Computed values

hexagonal Na2 O1 Se1 (P63mc)
functional: SevenNet-l3i5 (machine-learned potential)
mean atomic volume: 20.9 Å³/atom

PbO, sheet, +1% uniaxial strain along a shortest lattice vector
functional: DFT-PBEsol
E_strained − E_unstrained: -0.032 meV atom⁻¹
in-plane uniaxial stress (+ tensile, − compressive): -0.020 N/m